Simulation summary

| Compound | Space group | System | Functional | Initial slope of the equibiaxial stress–strain curve [GPa] |
|---|---|---|---|---|
| PtAl$_2$ | Fm$\bar{3}$m, No. 225 | fluorite structure, equibiaxial tensile strain in the (111) plane, relaxed along the plane normal | DFT-r2SCAN | 205 |